Computed values

Calculations on the neutral point defect Brᵢ in NaSrLaBr₆ in P3 (periodic cell with 27 atoms) with r2SCAN yield a maximum displacement of a host atom from its unrelaxed position of 1.427 Å.